HSE06 hybrid DFT gives NbAcO$_{4}$ (I4$_{1}$/a) a calculated E$_{g}$^dir of 6.06 eV.
HSE06 hybrid DFT gives BaCoO2 (P3121) a calculated E$_{g}$^dir of 2.57 eV.
HSE06 hybrid DFT gives NaSbO2 (C2/c) a calculated E$_{g}$^dir of 2.38 eV and a calculated band gap including spin-orbit coupling of 2.33 eV.
Measurements on ZrCs2O3 (Cmcm) find a density of 5.2 g/cm³ (orthorhombic, theoretical (X-ray) density). HSE06 hybrid DFT gives ZrCs$_{2}$O$_{3}$ (Cmcm) a calculated E$_{g}$^dir of 5.42 eV, a calculated band gap including spin-orbit coupling of 5.40 eV, a mass density of 5.13 g/cm3 and an E$_{hull}$ (compound itself excluded from the hull) of -57 meV per atom.
HSE06 hybrid DFT gives Al$_{2}$ZnGeN$_{4}$ (Pmn2$_{1}$) a calculated E$_{g}$^dir of 4.40 eV.
HSEsol gives ScBi$_{3}$O$_{6}$ (R-3) a calculated E$_{g}$^dir of 3.56 eV, a calculated band gap including spin-orbit coupling of 3.18 eV, a mass density of 8.15 g/cm3 and an E$_{hull}$ (compound itself excluded from the hull) of 65 meV per atom.
HSE06 hybrid DFT predicts that hexagonal BaHfSi3O9 (P-6c2) has a calculated E$_{g}$^dir of 6.67 eV.
HSE06 hybrid DFT predicts that In$_{2}$Ag$_{2}$TeS$_{3}$ (C2) has a calculated E$_{g}$^dir of 1.30 eV and a calculated band gap including spin-orbit coupling of 1.26 eV.
HSE06 hybrid DFT gives SmCuO2 (R-3m) (remark: 4f levels left out) a calculated E$_{g}$^dir of 3.89 eV and a calculated band gap including spin-orbit coupling of 3.73 eV.
HSE06 hybrid DFT predicts that Zn$_{2}$TeO$_{5}$ (C2/c) has a calculated E$_{g}$^dir of 3.36 eV, a calculated band gap including spin-orbit coupling of 3.20 eV, a mass density of 6.26 g/cm3 and an E$_{hull}$ (compound itself excluded from the hull) of 22 meV per atom.
HSE06 hybrid DFT gives sulphotsumoite (Bi$_{3}$Te$_{2}$S) a calculated E$_{g}$^dir of 0.16 eV.
HSE06 hybrid DFT predicts that KC$_{3}$O$_{4}$N$_{3}$ (C2/m) has a calculated E$_{g}$^dir of 1.82 eV.